Relaxed structures from a DFT study of interstitial B at the (011) twin boundary in C54 TiSi2

They can include metastable forms and reference structures, such as a clean host or a free molecule. Learned potentials proposed many of the starting structures, and made any amorphous part.

A slab (1 B, 128 Si and 64 Ti atoms), relaxed in r2SCAN with the first 40 atoms held:
193
Lattice="9.5577 5.9227 0 -9.5577 5.9227 0 0 0 36.36" pbc="T T F"
Si 0.636 0.672 14.702
Si -5.349 3.63 14.705
Si -0.57 3.63 14.705
Si 4.209 3.63 14.705
Si -4.143 6.595 14.702
Si 0.636 6.595 14.702
Si 5.415 6.595 14.702
Si -0.57 9.553 14.705
Si -2.964 2.669 15.547
Si 1.815 2.669 15.547
Si -6.527 5.633 15.548
Si -1.748 5.633 15.548
Si 3.031 5.633 15.548
Si 7.81 5.633 15.548
Si -2.964 8.592 15.547
Si 1.815 8.592 15.547
Ti -0.604 1.732 16.701
Ti -4.108 4.691 16.7
Ti 0.671 4.692 16.7
Ti 5.45 4.691 16.7
Ti -5.383 7.656 16.701
Ti -0.604 7.655 16.701
Ti 4.175 7.655 16.701
Ti 0.671 10.614 16.7
Si -2.963 2.673 17.856
Si 1.816 2.673 17.856
Si -6.526 5.635 17.856
Si -1.747 5.635 17.856
Si 3.032 5.635 17.856
Si 7.811 5.635 17.856
Si -2.963 8.596 17.856
Si 1.816 8.596 17.856
Si 0.637 0.671 18.694
Si -5.348 3.632 18.695
Si -0.569 3.632 18.695
Si 4.21 3.632 18.695
Si -4.142 6.594 18.694
Si 0.637 6.594 18.694
Si 5.416 6.594 18.694
Si -0.569 9.555 18.695
Si -0.213 3.078 6.498
Si 4.566 3.078 6.499
Si -0.215 9.002 6.498
Si 4.564 9.002 6.498
Si -5.43 5.341 6.906
Si -0.651 5.34 6.906
Si 4.128 5.34 6.906
Si -0.651 11.264 6.905
Ti -2.951 4.286 7.747
Ti 1.829 4.287 7.747
Ti 6.608 4.286 7.746
Ti 1.829 10.209 7.746
Ti -1.767 1.414 7.801
Ti -6.547 7.337 7.801
Ti -1.768 7.336 7.801
Ti 3.012 7.336 7.801
Si -8.89 6.335 8.734
Si -4.11 6.335 8.734
Si 0.668 6.336 8.734
Si 5.447 6.335 8.734
Si -5.333 3.397 8.818
Si -0.554 3.397 8.818
Si 4.225 3.397 8.818
Si -0.553 9.32 8.818
Si -2.967 2.441 9.727
Si 1.812 2.441 9.727
Si -6.502 5.354 9.725
Si -1.723 5.354 9.726
Si 3.056 5.354 9.726
Si 7.835 5.354 9.726
Si -2.967 8.364 9.727
Si 1.813 8.364 9.727
Ti -0.564 1.477 10.703
Ti -4.131 4.471 10.728
Ti 0.648 4.471 10.728
Ti 5.427 4.471 10.728
Ti -5.343 7.4 10.703
Ti -0.564 7.4 10.703
Ti 4.215 7.4 10.703
Ti 0.648 10.394 10.728
Si -1.753 3.527 11.686
Si 3.026 3.527 11.686
Si -7.726 6.507 11.668
Si -2.947 6.507 11.668
Si 1.831 6.507 11.668
Si 6.611 6.507 11.668
Si -1.752 9.45 11.686
Si 3.026 9.45 11.686
Si 0.622 2.518 12.718
Si -5.333 5.48 12.723
Si -0.554 5.481 12.723
Si 4.224 5.481 12.723
Si -4.157 8.44 12.719
Si 0.622 8.44 12.719
Si 5.4 8.44 12.719
Si -0.554 11.404 12.723
Ti -1.749 1.593 13.67
Ti -2.965 4.554 13.672
Ti 1.814 4.554 13.672
Ti 6.593 4.554 13.672
Ti -6.528 7.516 13.67
Ti -1.749 7.516 13.671
Ti 3.03 7.516 13.671
Ti 1.814 10.477 13.672
Ti -1.745 1.595 19.73
Ti -2.966 4.555 19.728
Ti 1.814 4.555 19.728
Ti 6.592 4.556 19.729
Ti -6.524 7.519 19.727
Ti -1.745 7.516 19.729
Ti 3.034 7.518 19.728
Ti 1.813 10.477 19.726
Si 0.624 2.528 20.684
Si -5.333 5.49 20.683
Si -0.555 5.487 20.684
Si 4.225 5.488 20.684
Si -4.156 8.448 20.682
Si 0.624 8.45 20.68
Si 5.403 8.45 20.681
Si -0.557 11.41 20.681
Si -1.757 3.537 21.727
Si 3.024 3.537 21.723
Si -7.733 6.497 21.718
Si -2.958 6.501 21.727
Si 1.825 6.501 21.723
Si 6.603 6.499 21.727
Si -1.757 9.461 21.723
Si 3.027 9.463 21.72
Ti -0.564 1.488 22.677
Ti -4.147 4.457 22.681
Ti 0.63 4.461 22.686
Ti 5.409 4.458 22.685
Ti -5.339 7.418 22.684
Ti -0.565 7.421 22.676
Ti 4.219 7.419 22.678
Ti 0.632 10.384 22.677
Si -2.954 2.418 23.645
Si 1.818 2.412 23.628
Si -6.534 5.373 23.628
Si -1.76 5.375 23.638
Si 3.027 5.386 23.632
Si 7.803 5.377 23.646
Si -2.954 8.345 23.644
Si 1.824 8.351 23.636
Si 0.626 0.457 24.674
Si -5.325 3.439 24.686
Si -0.567 3.402 24.672
Si 4.221 3.425 24.676
Si -4.15 6.368 24.671
Si 0.633 6.385 24.656
Si 5.413 6.389 24.678
Si -0.551 9.35 24.673
Ti -1.764 1.382 25.646
Ti 1.815 4.334 25.611
Ti -6.529 7.318 25.622
Ti -1.742 7.342 25.639
Ti 3.043 7.351 25.626
Ti 1.833 10.271 25.648
Ti -2.953 4.345 25.664
Ti 6.609 4.362 25.669
Si 0.649 2.314 26.649
Si -5.364 5.271 26.633
Si -0.582 5.275 26.565
Si 4.217 5.301 26.608
Si -4.152 8.262 26.64
Si -0.576 11.218 26.634
Si 5.407 8.244 26.673
Si 0.635 8.272 26.664
Si 1.779 6.262 27.402
Si -7.736 6.237 27.52
Si -2.996 6.288 27.483
Si -1.71 3.289 27.625
Si 3.036 3.318 27.612
Si 6.591 6.311 27.706
Si -1.669 9.248 27.685
Si 3.017 9.211 27.664
Ti 5.41 4.248 28.591
Ti -4.112 4.274 28.598
Ti 0.64 4.351 28.599
Ti 4.081 7.139 28.617
Ti -5.397 7.161 28.567
Ti 0.582 10.216 28.642
Ti -0.518 1.228 28.666
Ti -0.529 7.049 28.651
B 1.865 6.246 29.397
Si 7.654 5.057 29.488
Si -2.758 2.317 29.577
Si 1.924 2.412 29.56
Si 1.693 8.201 29.587
Si -1.726 4.689 29.688
Si 3.066 4.673 29.706
Si -7.357 5.974 29.824
Si -3.085 6.612 29.793

A slab (128 Si and 64 Ti atoms), relaxed in r2SCAN with the first 40 atoms held:
192
Lattice="9.5577 5.9227 0 -9.5577 5.9227 0 0 0 36.36" pbc="T T F"
Si 0.636 0.672 14.702
Si -5.349 3.63 14.705
Si -0.57 3.63 14.705
Si 4.209 3.63 14.705
Si -4.143 6.595 14.702
Si 0.636 6.595 14.702
Si 5.415 6.595 14.702
Si -0.57 9.553 14.705
Si -2.964 2.669 15.547
Si 1.815 2.669 15.547
Si -6.527 5.633 15.548
Si -1.748 5.633 15.548
Si 3.031 5.633 15.548
Si 7.81 5.633 15.548
Si -2.964 8.592 15.547
Si 1.815 8.592 15.547
Ti -0.604 1.732 16.701
Ti -4.108 4.691 16.7
Ti 0.671 4.692 16.7
Ti 5.45 4.691 16.7
Ti -5.383 7.656 16.701
Ti -0.604 7.655 16.701
Ti 4.175 7.655 16.701
Ti 0.671 10.614 16.7
Si -2.963 2.673 17.856
Si 1.816 2.673 17.856
Si -6.526 5.635 17.856
Si -1.747 5.635 17.856
Si 3.032 5.635 17.856
Si 7.811 5.635 17.856
Si -2.963 8.596 17.856
Si 1.816 8.596 17.856
Si 0.637 0.671 18.694
Si -5.348 3.632 18.695
Si -0.569 3.632 18.695
Si 4.21 3.632 18.695
Si -4.142 6.594 18.694
Si 0.637 6.594 18.694
Si 5.416 6.594 18.694
Si -0.569 9.555 18.695
Si -0.213 3.078 6.498
Si 4.566 3.078 6.498
Si -0.214 9.002 6.498
Si 4.565 9.001 6.498
Si -5.43 5.34 6.906
Si -0.651 5.34 6.906
Si 4.128 5.34 6.906
Si -0.651 11.263 6.906
Ti -2.95 4.285 7.747
Ti 1.829 4.286 7.747
Ti 6.608 4.285 7.746
Ti 1.829 10.208 7.746
Ti -1.767 1.414 7.801
Ti -6.546 7.336 7.801
Ti -1.767 7.336 7.801
Ti 3.012 7.336 7.801
Si -8.89 6.335 8.734
Si -4.11 6.335 8.734
Si 0.668 6.335 8.734
Si 5.447 6.335 8.734
Si -5.333 3.397 8.818
Si -0.554 3.397 8.818
Si 4.225 3.397 8.818
Si -0.554 9.319 8.818
Si -2.966 2.44 9.727
Si 1.812 2.44 9.727
Si -6.502 5.354 9.725
Si -1.723 5.354 9.726
Si 3.056 5.354 9.726
Si 7.835 5.354 9.725
Si -2.966 8.363 9.727
Si 1.813 8.363 9.727
Ti -0.564 1.477 10.703
Ti -4.131 4.471 10.728
Ti 0.648 4.471 10.728
Ti 5.427 4.471 10.728
Ti -5.343 7.4 10.703
Ti -0.564 7.4 10.703
Ti 4.215 7.4 10.703
Ti 0.648 10.393 10.728
Si -1.752 3.527 11.686
Si 3.027 3.527 11.686
Si -7.726 6.507 11.668
Si -2.947 6.507 11.668
Si 1.832 6.507 11.668
Si 6.611 6.507 11.668
Si -1.752 9.45 11.686
Si 3.027 9.45 11.686
Si 0.622 2.517 12.719
Si -5.333 5.48 12.723
Si -0.554 5.48 12.723
Si 4.225 5.481 12.723
Si -4.157 8.44 12.719
Si 0.622 8.44 12.719
Si 5.4 8.44 12.719
Si -0.554 11.403 12.723
Ti -1.749 1.593 13.671
Ti -2.965 4.554 13.672
Ti 1.814 4.553 13.672
Ti 6.593 4.554 13.672
Ti -6.528 7.515 13.671
Ti -1.749 7.516 13.67
Ti 3.03 7.516 13.671
Ti 1.814 10.476 13.672
Ti -1.746 1.596 19.729
Ti -2.967 4.555 19.728
Ti 1.814 4.555 19.728
Ti 6.592 4.557 19.728
Ti -6.524 7.519 19.729
Ti -1.745 7.516 19.726
Ti 3.034 7.517 19.729
Ti 1.813 10.478 19.728
Si 0.622 2.529 20.683
Si -5.334 5.49 20.683
Si -0.556 5.488 20.681
Si 4.225 5.487 20.685
Si 0.623 8.448 20.68
Si 5.402 8.448 20.685
Si -4.155 8.451 20.684
Si -0.555 11.413 20.682
Si -1.759 3.54 21.727
Si 3.021 3.543 21.726
Si -7.736 6.503 21.726
Si -2.959 6.5 21.723
Si 1.824 6.5 21.725
Si 6.603 6.503 21.727
Si -1.755 9.461 21.72
Si 3.025 9.457 21.723
Ti -0.563 1.495 22.679
Ti -4.148 4.453 22.677
Ti 0.625 4.463 22.683
Ti 5.407 4.464 22.69
Ti -5.344 7.419 22.677
Ti -0.567 7.419 22.675
Ti 4.217 7.417 22.687
Ti 0.636 10.376 22.672
Si -2.954 2.42 23.648
Si 1.813 2.42 23.633
Si -6.532 5.373 23.631
Si -1.761 5.375 23.639
Si 7.811 5.381 23.637
Si -2.958 8.339 23.63
Si 1.827 8.339 23.643
Si 3.013 5.392 23.652
Si 0.631 0.446 24.659
Si -5.33 3.421 24.69
Si -0.575 3.416 24.673
Si 4.207 3.414 24.657
Si -4.157 6.36 24.658
Si 0.616 6.387 24.67
Si 5.402 6.389 24.69
Si -0.548 9.341 24.66
Ti 6.603 4.363 25.628
Ti -6.542 7.316 25.625
Ti -1.747 7.333 25.629
Ti 1.84 10.268 25.635
Ti -1.767 1.386 25.655
Ti -2.954 4.353 25.663
Ti 1.795 4.375 25.653
Ti 3.022 7.326 25.67
Si 0.619 2.326 26.608
Si -5.355 5.292 26.623
Si -0.579 5.292 26.64
Si -4.146 8.239 26.574
Si 0.65 8.254 26.619
Si -0.562 11.218 26.603
Si 4.238 5.298 26.668
Si 5.41 8.272 26.677
Si 3.068 3.318 27.465
Si -2.976 6.287 27.489
Si -7.765 6.28 27.585
Si -1.678 9.28 27.581
Si -1.773 3.324 27.706
Si 6.58 6.239 27.701
Si 1.748 6.327 27.659
Si 3.028 9.265 27.721
Ti -0.589 1.254 28.594
Ti 5.485 4.079 28.581
Ti 0.668 4.211 28.623
Ti -5.377 7.231 28.597
Ti -0.598 7.234 28.592
Ti 4.17 7.182 28.633
Ti 0.622 10.161 28.585
Ti -4.137 4.341 28.661
Si -2.976 2.095 29.438
Si 7.701 5.038 29.473
Si -6.749 5.258 29.522
Si 1.897 8.038 29.494
Si -1.654 4.929 29.585
Si 1.763 1.737 29.667
Si 3.154 3.648 29.773
Si -3.059 6.778 29.776

A slab (128 Si and 64 Ti atoms), relaxed in r2SCAN with the first 40 atoms held:
192
Lattice="9.5577 5.9227 0 -9.5577 5.9227 0 0 0 36.36" pbc="T T F"
Si 0.636 0.672 14.702
Si -5.349 3.63 14.705
Si -0.57 3.63 14.705
Si 4.209 3.63 14.705
Si -4.143 6.595 14.702
Si 0.636 6.595 14.702
Si 5.415 6.595 14.702
Si -0.57 9.553 14.705
Si -2.964 2.669 15.547
Si 1.815 2.669 15.547
Si -6.527 5.633 15.548
Si -1.748 5.633 15.548
Si 3.031 5.633 15.548
Si 7.81 5.633 15.548
Si -2.964 8.592 15.547
Si 1.815 8.592 15.547
Ti -0.604 1.732 16.701
Ti -4.108 4.691 16.7
Ti 0.671 4.692 16.7
Ti 5.45 4.691 16.7
Ti -5.383 7.656 16.701
Ti -0.604 7.655 16.701
Ti 4.175 7.655 16.701
Ti 0.671 10.614 16.7
Si -2.963 2.673 17.856
Si 1.816 2.673 17.856
Si -6.526 5.635 17.856
Si -1.747 5.635 17.856
Si 3.032 5.635 17.856
Si 7.811 5.635 17.856
Si -2.963 8.596 17.856
Si 1.816 8.596 17.856
Si 0.637 0.671 18.694
Si -5.348 3.632 18.695
Si -0.569 3.632 18.695
Si 4.21 3.632 18.695
Si -4.142 6.594 18.694
Si 0.637 6.594 18.694
Si 5.416 6.594 18.694
Si -0.569 9.555 18.695
Si -0.214 3.077 6.499
Si 4.565 3.078 6.499
Si -0.215 9 6.498
Si 4.565 9 6.499
Si -5.431 5.339 6.906
Si -0.652 5.339 6.906
Si 4.127 5.34 6.906
Si -0.652 11.263 6.906
Ti -2.952 4.286 7.747
Ti 1.828 4.286 7.747
Ti 6.607 4.286 7.747
Ti 1.827 10.208 7.747
Ti -1.769 1.413 7.801
Ti -6.547 7.336 7.801
Ti -1.768 7.336 7.801
Ti 3.01 7.336 7.801
Si -8.89 6.335 8.734
Si -4.111 6.335 8.734
Si 0.667 6.335 8.734
Si 5.446 6.335 8.734
Si -5.334 3.396 8.818
Si -0.555 3.397 8.818
Si 4.224 3.397 8.818
Si -0.554 9.319 8.818
Si -2.967 2.44 9.727
Si 1.812 2.44 9.727
Si -6.503 5.354 9.725
Si -1.724 5.354 9.726
Si 3.055 5.354 9.726
Si 7.834 5.354 9.725
Si -2.967 8.363 9.727
Si 1.812 8.363 9.728
Ti -0.565 1.477 10.703
Ti -4.132 4.471 10.728
Ti 0.647 4.471 10.728
Ti 5.426 4.471 10.728
Ti -5.344 7.4 10.703
Ti -0.565 7.4 10.704
Ti 4.214 7.4 10.704
Ti 0.647 10.394 10.728
Si -1.753 3.527 11.686
Si 3.026 3.527 11.686
Si -7.727 6.507 11.668
Si -2.948 6.507 11.669
Si 1.831 6.507 11.669
Si 6.61 6.507 11.668
Si -1.753 9.45 11.686
Si 3.026 9.45 11.686
Si 0.621 2.517 12.719
Si -5.333 5.48 12.723
Si -0.555 5.48 12.723
Si 4.224 5.48 12.723
Si -4.157 8.44 12.718
Si 0.621 8.44 12.719
Si 5.4 8.44 12.719
Si -0.554 11.403 12.723
Ti -1.749 1.593 13.671
Ti -2.965 4.553 13.672
Ti 1.814 4.553 13.672
Ti 6.593 4.554 13.672
Ti -6.528 7.516 13.67
Ti -1.749 7.516 13.67
Ti 3.03 7.516 13.671
Ti 1.814 10.476 13.672
Ti -1.744 1.594 19.728
Ti -2.967 4.556 19.728
Ti 1.813 4.555 19.728
Ti 6.592 4.557 19.728
Ti -6.524 7.52 19.729
Ti -1.745 7.517 19.729
Ti 3.034 7.517 19.729
Ti 1.813 10.478 19.726
Si 0.623 2.527 20.683
Si -5.335 5.491 20.683
Si -0.557 5.487 20.68
Si 4.226 5.488 20.683
Si 5.402 8.449 20.682
Si -4.156 8.451 20.682
Si 0.625 8.45 20.682
Si -0.554 11.41 20.682
Si -1.756 3.536 21.722
Si 3.024 3.545 21.728
Si -7.734 6.501 21.723
Si -2.957 6.501 21.727
Si 1.823 6.497 21.722
Si 6.602 6.498 21.725
Si -1.756 9.462 21.726
Si 3.024 9.464 21.722
Ti -0.561 1.494 22.68
Ti -4.148 4.459 22.679
Ti 0.627 4.458 22.677
Ti 5.406 4.461 22.688
Ti -5.342 7.421 22.681
Ti -0.564 7.416 22.674
Ti 4.215 7.421 22.681
Ti 0.63 10.385 22.682
Si -2.954 2.418 23.638
Si 1.825 2.422 23.635
Si -6.535 5.38 23.633
Si -1.751 5.371 23.635
Si 3.012 5.39 23.648
Si 7.805 5.377 23.636
Si -2.958 8.342 23.637
Si 1.823 8.346 23.637
Si 0.643 0.457 24.671
Si -5.333 3.434 24.677
Si -0.55 3.409 24.675
Si 4.214 3.438 24.677
Si -4.157 6.375 24.676
Si 0.631 6.381 24.66
Si 5.406 6.386 24.679
Si -0.553 9.338 24.679
Ti -1.743 1.375 25.625
Ti -6.518 7.329 25.622
Ti -1.749 7.318 25.629
Ti 3.025 7.344 25.646
Ti 1.826 10.252 25.638
Ti -2.945 4.353 25.65
Ti 1.827 4.371 25.683
Ti 6.612 4.369 25.651
Si 0.682 2.299 26.643
Si -0.56 5.289 26.601
Si 0.625 8.216 26.644
Si 5.436 8.236 26.583
Si -4.138 8.25 26.606
Si -0.536 11.222 26.627
Si -5.372 5.3 26.654
Si 4.186 5.347 26.677
Si -7.706 6.239 27.533
Si -3.006 6.264 27.496
Si -1.691 3.278 27.591
Si 3.077 3.307 27.63
Si -1.701 9.186 27.612
Si 3.002 9.242 27.64
Si 1.822 6.325 27.664
Si 6.633 6.311 27.686
Ti -4.094 4.181 28.537
Ti 5.476 4.241 28.488
Ti 0.645 4.261 28.558
Ti -5.292 7.232 28.636
Ti 4.269 7.326 28.6
Ti 0.633 10.13 28.614
Ti -0.473 1.257 28.68
Ti -0.642 7.111 28.651
Si 7.813 5.012 29.393
Si -2.767 2.228 29.539
Si 1.854 2.325 29.529
Si 1.931 7.961 29.495
Si -1.613 4.459 29.738
Si -2.658 8.548 29.709
Si -7.392 5.967 29.834
Si -3.118 6.237 29.866

A slab (128 Si and 64 Ti atoms), relaxed in r2SCAN with the first 40 atoms held:
192
Lattice="9.5577 5.9227 0 -9.5577 5.9227 0 0 0 36.36" pbc="T T F"
Si 0.636 0.672 14.702
Si -5.349 3.63 14.705
Si -0.57 3.63 14.705
Si 4.209 3.63 14.705
Si -4.143 6.595 14.702
Si 0.636 6.595 14.702
Si 5.415 6.595 14.702
Si -0.57 9.553 14.705
Si -2.964 2.669 15.547
Si 1.815 2.669 15.547
Si -6.527 5.633 15.548
Si -1.748 5.633 15.548
Si 3.031 5.633 15.548
Si 7.81 5.633 15.548
Si -2.964 8.592 15.547
Si 1.815 8.592 15.547
Ti -0.604 1.732 16.701
Ti -4.108 4.691 16.7
Ti 0.671 4.692 16.7
Ti 5.45 4.691 16.7
Ti -5.383 7.656 16.701
Ti -0.604 7.655 16.701
Ti 4.175 7.655 16.701
Ti 0.671 10.614 16.7
Si -2.963 2.673 17.856
Si 1.816 2.673 17.856
Si -6.526 5.635 17.856
Si -1.747 5.635 17.856
Si 3.032 5.635 17.856
Si 7.811 5.635 17.856
Si -2.963 8.596 17.856
Si 1.816 8.596 17.856
Si 0.637 0.671 18.694
Si -5.348 3.632 18.695
Si -0.569 3.632 18.695
Si 4.21 3.632 18.695
Si -4.142 6.594 18.694
Si 0.637 6.594 18.694
Si 5.416 6.594 18.694
Si -0.569 9.555 18.695
Si -0.213 3.077 6.499
Si 4.565 3.078 6.498
Si -0.215 9.001 6.498
Si 4.565 9.001 6.498
Si -5.43 5.34 6.906
Si -0.651 5.34 6.906
Si 4.128 5.34 6.906
Si -0.651 11.263 6.905
Ti -2.95 4.286 7.747
Ti 1.828 4.286 7.746
Ti 6.608 4.286 7.746
Ti 1.828 10.209 7.746
Ti -1.768 1.413 7.801
Ti -6.546 7.336 7.801
Ti -1.767 7.336 7.801
Ti 3.012 7.336 7.801
Si -8.89 6.335 8.734
Si -4.111 6.335 8.734
Si 0.668 6.335 8.734
Si 5.447 6.335 8.734
Si -5.333 3.397 8.818
Si -0.554 3.397 8.818
Si 4.225 3.397 8.818
Si -0.554 9.319 8.818
Si -2.967 2.441 9.727
Si 1.812 2.441 9.727
Si -6.502 5.354 9.725
Si -1.723 5.354 9.726
Si 3.056 5.354 9.726
Si 7.835 5.354 9.726
Si -2.967 8.363 9.727
Si 1.812 8.363 9.727
Ti -0.564 1.477 10.703
Ti -4.131 4.471 10.728
Ti 0.648 4.471 10.728
Ti 5.426 4.471 10.728
Ti -5.343 7.4 10.703
Ti -0.564 7.4 10.703
Ti 4.215 7.4 10.703
Ti 0.648 10.394 10.728
Si -1.752 3.527 11.686
Si 3.026 3.527 11.686
Si -7.726 6.507 11.668
Si -2.947 6.507 11.668
Si 1.831 6.507 11.668
Si 6.61 6.507 11.668
Si -1.752 9.45 11.686
Si 3.026 9.45 11.686
Si 0.622 2.517 12.719
Si -5.333 5.48 12.723
Si -0.554 5.48 12.723
Si 4.224 5.481 12.723
Si -4.157 8.44 12.719
Si 0.622 8.44 12.719
Si 5.4 8.44 12.719
Si -0.554 11.403 12.723
Ti -1.749 1.593 13.67
Ti -2.965 4.553 13.672
Ti 1.814 4.554 13.672
Ti 6.593 4.553 13.672
Ti -6.528 7.516 13.67
Ti -1.749 7.516 13.671
Ti 3.03 7.516 13.671
Ti 1.814 10.477 13.672
Ti -1.745 1.595 19.729
Ti -2.966 4.557 19.728
Ti 1.813 4.555 19.728
Ti 6.592 4.556 19.728
Ti -6.525 7.52 19.729
Ti -1.745 7.516 19.727
Ti 3.034 7.518 19.729
Ti 1.812 10.477 19.727
Si 0.623 2.528 20.685
Si -5.334 5.49 20.682
Si -0.556 5.488 20.682
Si 4.226 5.488 20.683
Si 0.623 8.449 20.681
Si -4.156 8.451 20.683
Si 5.402 8.451 20.682
Si -0.557 11.409 20.682
Si -1.758 3.538 21.726
Si 3.023 3.542 21.726
Si -7.735 6.499 21.721
Si -2.958 6.502 21.724
Si 1.825 6.499 21.723
Si 6.6 6.498 21.725
Si -1.758 9.46 21.724
Si 3.026 9.462 21.722
Ti -0.565 1.49 22.677
Ti -4.15 4.458 22.679
Ti 0.627 4.462 22.681
Ti 5.405 4.459 22.689
Ti -5.341 7.423 22.68
Ti -0.563 7.422 22.681
Ti 4.218 7.417 22.677
Ti 0.632 10.383 22.678
Si -2.956 2.417 23.638
Si 1.816 2.419 23.632
Si -6.535 5.379 23.632
Si -1.757 5.379 23.637
Si 3.017 5.387 23.641
Si 7.801 5.375 23.641
Si -2.954 8.347 23.644
Si 1.829 8.343 23.637
Si 0.63 0.455 24.666
Si -5.335 3.429 24.677
Si -0.566 3.409 24.67
Si 4.216 3.439 24.684
Si -4.157 6.372 24.662
Si 0.639 6.384 24.663
Si 5.401 6.383 24.684
Si -0.55 9.349 24.677
Ti -1.76 1.382 25.635
Ti 1.819 4.341 25.645
Ti -2.957 4.355 25.647
Ti -6.536 7.335 25.628
Ti -1.736 7.337 25.641
Ti 1.825 10.256 25.636
Ti 6.602 4.36 25.663
Ti 3.033 7.338 25.652
Si 0.645 2.311 26.644
Si -5.377 5.289 26.614
Si -0.563 5.286 26.581
Si -4.146 8.255 26.627
Si 5.424 8.25 26.628
Si -0.579 11.205 26.607
Si 4.209 5.308 26.671
Si 0.653 8.233 26.68
Si -7.751 6.247 27.521
Si -2.997 6.288 27.479
Si 1.831 6.256 27.548
Si -1.724 3.298 27.616
Si 3.045 3.291 27.617
Si 3.025 9.232 27.641
Si 6.599 6.295 27.686
Si -1.688 9.252 27.686
Ti -5.4 7.148 28.546
Ti -0.551 1.22 28.644
Ti 5.452 4.217 28.563
Ti -4.126 4.283 28.568
Ti 0.579 4.296 28.599
Ti 4.185 7.238 28.594
Ti 0.569 10.228 28.61
Ti -0.588 7.055 28.654
Si 1.772 2.292 29.447
Si -2.823 2.269 29.52
Si 7.641 5.047 29.494
Si 1.67 8.206 29.476
Si -1.763 4.659 29.688
Si -7.361 5.941 29.83
Si -3.106 6.605 29.79
Si 2.218 5.964 29.857
